When CoNi$_{5}$Cu$_{4}$ (space group P4/mmm) is calculated with MACE-MPA-0 (machine-learned potential), the shear modulus (Hill average) is 76.02 GPa, the Young's modulus (Hill average) is 197.8 GPa, the elastic constant C11 is 294.3 GPa, the elastic constant C12 is 67.16 GPa, the elastic constant C13 is 133.8 GPa and the elastic constant C33 is 232.9 GPa.
When BaAl$_{2}$Se$_{4}$ (space group Cccm) is calculated with PBEsol, the shear modulus (Hill average) is 17.42 GPa, the Young's modulus (Hill average) is 44.03 GPa, the Poisson's ratio (Hill average) is 0.264, the longitudinal speed of sound in a polycrystal is 3.563 km/s, the transverse speed of sound in a polycrystal is 2.019 km/s and the elastic Debye temperature is 219.7 K.
We ran MEAM (force field) on Ni$_{7}$Al$_{3}$ (space group C2/m) and found that its shear modulus (Hill average) is 82.70 GPa, its Young's modulus (Hill average) is 214.0 GPa, its Poisson's ratio (Hill average) is 0.294, its longitudinal speed of sound in a polycrystal is 6.322 km/s, its transverse speed of sound in a polycrystal is 3.417 km/s and its elastic Debye temperature is 502.6 K.
When YNiCuZn (space group R3m) is calculated with PET-OMat-S (machine-learned potential), the shear modulus (Hill average) is 32.23 GPa, the Young's modulus (Hill average) is 85.25 GPa, the elastic constant C11 is 154.2 GPa, the elastic constant C12 is 74.18 GPa, the elastic constant C13 is 48.63 GPa and the elastic constant C33 is 97.83 GPa.
When Rb$_{2}$K$_{2}$ZnP$_{2}$ (space group R3m) is calculated with PET-MAD-S 1.6 (machine-learned potential), the shear modulus (Hill average) is 8.07 GPa, the Young's modulus (Hill average) is 21.05 GPa, the highest zone-centre vibration of the computed cell is 418.9 cm⁻¹, the energy of mixing from K4ZnP2 and Rb4ZnP2 in the R-3m structure is 5.300 meV/atom, the Poisson's ratio (Hill average) is 0.304 and the longitudinal speed of sound in a polycrystal is 3.408 km/s.
We ran PET-OMAD-S (machine-learned potential) on Sr$_{3}$Tl$_{6}$AsP$_{5}$ (space group Cm) and found that its shear modulus (Hill average) is 26.00 GPa, its Young's modulus (Hill average) is 65.21 GPa, its highest zone-centre vibration of the computed cell is 267.1 cm⁻¹, its energy of mixing from SrTl2As2 and SrTl2P2 in the R-3m structure is 0.895 meV/atom, its Poisson's ratio (Hill average) is 0.254 and its longitudinal speed of sound in a polycrystal is 3.377 km/s.
When Ti$_{4}$Rh$_{2}$Pt$_{2}$Cu$_{3}$AgAl$_{4}$ (space group I$\bar{4}$2m) is calculated with PET-OMat-S (machine-learned potential), the shear modulus (Hill average) is 38.98 GPa, the Young's modulus (Hill average) is 108.0 GPa, the highest zone-centre vibration of the computed cell is 329.1 cm⁻¹, the energy of mixing from Ti2RhPtCu2Al2 and Ti2RhPtAg2Al2 in the P-4m2 structure is 5.129 meV/atom and the Poisson's ratio (Hill average) is 0.385.
We ran PET-OMAD-S (machine-learned potential) on CdHgZn$_{3}$Te$_{5}$ (space group Cm) and found that its shear modulus (Hill average) is 18.27 GPa, its Young's modulus (Hill average) is 48.23 GPa, its Poisson's ratio (Hill average) is 0.320, its longitudinal speed of sound in a polycrystal is 3.317 km/s, its transverse speed of sound in a polycrystal is 1.708 km/s and its elastic Debye temperature is 182.4 K.
When LiAgHgSnS$_{3}$Te (space group P1) is calculated with PET-OMAD-S+D3(BJ) (machine-learned potential), the shear modulus (Hill average) is 14.26 GPa, the Young's modulus (Hill average) is 38.58 GPa, the highest zone-centre vibration of the computed cell is 422.5 cm⁻¹, the energy of mixing from Ag2HgSnS3Te and Li2HgSnS3Te in the Cm structure is -1.751 meV/atom, the Poisson's ratio (Hill average) is 0.353 and the longitudinal speed of sound in a polycrystal is 3.311 km/s.
When Y$_{2}$Pd$_{3}$Pt$_{3}$Si (space group P1) is calculated with PET-MAD-S 1.6 (machine-learned potential), the shear modulus (Hill average) is 44.74 GPa, the Young's modulus (Hill average) is 121.8 GPa, the highest zone-centre vibration of the computed cell is 449.3 cm⁻¹, the Poisson's ratio (Hill average) is 0.361, the longitudinal speed of sound in a polycrystal is 4.215 km/s and the transverse speed of sound in a polycrystal is 1.963 km/s.
We ran r²SCAN+D3(BJ) on ZrICl (space group Cm) and found that its shear modulus (Hill average) is 14.65 GPa, its Young's modulus (Hill average) is 36.66 GPa and its Poisson's ratio (Hill average) is 0.251.
We ran EAM (force field) on Pd$_{2}$Pt$_{7}$AuAg (space group Cm) and found that its shear modulus (Hill average) is 58.14 GPa, its Young's modulus (Hill average) is 162.2 GPa, its highest zone-centre vibration of the computed cell is 182.0 cm⁻¹, its energy of mixing from Pd2Au8Ag and Pd2Pt8Ag in the C2/m structure is 50.16 meV/atom, its Poisson's ratio (Hill average) is 0.395 and its longitudinal speed of sound in a polycrystal is 4.216 km/s.
When Zn12SbAs7O24 (space group P1) is calculated with PBEsol, the shear modulus (Hill average) is 15.22 GPa, the Young's modulus (Hill average) is 38.66 GPa, the highest zone-centre vibration of the computed cell is 787.4 cm⁻¹, the energy of mixing from Zn3As2O6 and Zn3Sb2O6 in the P21/c structure is 0.661 meV/atom, the Poisson's ratio (Hill average) is 0.270 and the longitudinal speed of sound in a polycrystal is 3.315 km/s.
We ran PET-OMat-S (machine-learned potential) on Hf$_{5}$NbB$_{4}$ (space group P4/m) and found that its shear modulus (Hill average) is 88.49 GPa, its Young's modulus (Hill average) is 225.4 GPa, its highest zone-centre vibration of the computed cell is 590.3 cm⁻¹, its energy of mixing from Nb3B2 and Hf3B2 in the P4/mbm structure is -10.21 meV/atom, its Poisson's ratio (Hill average) is 0.273 and its longitudinal speed of sound in a polycrystal is 4.878 km/s.
When BaMgS$_{2}$ (space group Pmmn) is calculated with PET-OMat-S (machine-learned potential), the shear modulus (Hill average) is 26.10 GPa, the Young's modulus (Hill average) is 66.39 GPa, the Poisson's ratio (Hill average) is 0.272, the longitudinal speed of sound in a polycrystal is 4.803 km/s, the transverse speed of sound in a polycrystal is 2.688 km/s and the elastic Debye temperature is 300.9 K.
When AuCu8 (space group I4/mmm) is calculated with EAM (force field), the shear modulus (Hill average) is 54.43 GPa, the Young's modulus (Hill average) is 148.2 GPa, the elastic constant C11 is 270.2 GPa, the elastic constant C12 is 105.5 GPa, the elastic constant C13 is 159.7 GPa and the elastic constant C33 is 219.2 GPa.